Computed values

Calculations on CuAlSeS (space group P-4, No. 81) with HSE06 hybrid DFT yield a calculated bandgap energy of 2.76 eV.
With TASK, we obtain for a (001)-oriented surface of CsO3 (space group P21/c, No. 14) (3.9 Å film) (remark: doubtful: the cells may differ in a second way, such as a distortion that only some of them made, so their differences needn't come from the stated change) a calculated bandgap energy of 0.30 eV.
Calculations on a (110)-oriented surface of NbRh2Al (space group P4/mmm, No. 123) (4.1 Å film) with HSE06 hybrid DFT yield a calculated bandgap energy of 0.00 eV.
Calculations on FeMn2CoNi8 (space group P-31m, No. 162) with HSE06 hybrid DFT yield a calculated bandgap energy of 0.00 eV.
Calculations on the (110) surface of TaCoAl2 (space group P4/mmm) (8.0 Å film) with HSE06 hybrid DFT yield a calculated bandgap energy of 0.00 eV.
Calculations on MgCuAs (space group P63mc, No. 186) with HSEsol yield a calculated bandgap energy of 0.30 eV.
Calculations on a (001) film of Au2Cu3Al2 (about 13 Å thick (on the ordered crystal's own axes), with In for the outermost Al) with HISS yield a calculated bandgap energy of 0.00 eV.
With HSE06 hybrid DFT, we obtain for NbPt3 (space group Pmmn) a calculated bandgap energy of 0.00 eV.
With HSE06 hybrid DFT, we obtain for a (11-20)-oriented surface of Ta3VN4 (space group P-6m2, No. 187) (4.3 Å film) a calculated bandgap energy of 0.00 eV.
Calculations on a (11-20)-oriented surface of YAuSi (space group P-6m2, No. 187) (4.3 Å film) with HSE06 hybrid DFT yield a calculated bandgap energy of 0.00 eV.
With HSE06 hybrid DFT, we obtain for a sheet of Mo2S3Te (space group Pmc21, No. 26) (1 layer) a calculated bandgap energy of 1.90 eV.
Calculations on the (11-20) surface of Ba4SiGe (space group R-3m) (5.5 Å film) with GW (G0W0 from r2SCAN) yield a calculated bandgap energy of 0.69 eV.
With DFT-LDA, we obtain for a (100)-oriented surface of HfFeGe (space group P4/nmm, No. 129) (9.6 Å film) a calculated bandgap energy of 0.00 eV.
With r2SCAN meta-GGA, we obtain for Ti5Co6Zn (space group Immm) a calculated bandgap energy of 0.00 eV.
Calculations on a (11-20)-oriented surface of AlB3N4 (space group R3m, No. 160) (5.4 Å film) with HSE12 yield a calculated bandgap energy of 4.86 eV.
With HSE06 hybrid DFT, we obtain for a (11-20)-oriented surface of Zr2BTe (space group P63/mmc, No. 194) (3.6 Å film) a calculated bandgap energy of 0.00 eV.
Calculations on a (001)-oriented surface of AgIn4 (space group I4/m, No. 87) (4.9 Å film) with N12 yield a calculated bandgap energy of 0.00 eV.
Calculations on PtTaNbTe6 (space group Cm, No. 8) with HSE06 hybrid DFT yield a calculated bandgap energy of 0.00 eV.
Calculations on a (111)-oriented surface of MgPt3 (space group Pm-3m, No. 221) (9.0 Å film) with HSE06 hybrid DFT yield a calculated bandgap energy of 0.00 eV.
With HISS, we obtain for a (010)-oriented surface of Ti2TaAl3 (space group Cmmm, No. 65) (17.8 Å film) a calculated bandgap energy of 0.00 eV.
With HSE06 hybrid DFT, we obtain for a (010)-oriented surface of MnCoAlB2 (space group Amm2, No. 38) (7.2 Å film) a calculated bandgap energy of 0.00 eV.
Calculations on a (010)-oriented surface of Pb5S2SeTe2 (space group C2/m, No. 12) (8.7 Å film) with HISS yield a calculated bandgap energy of 1.79 eV.
Calculations on a (100)-oriented surface of BaPdSi3 (space group I4mm, No. 107) (6.6 Å film) with HSE06 hybrid DFT yield a calculated bandgap energy of 0.00 eV.
With HSE06+D3(BJ), we obtain for MnS2O6F2 (space group P-3) a calculated bandgap energy of 6.17 eV.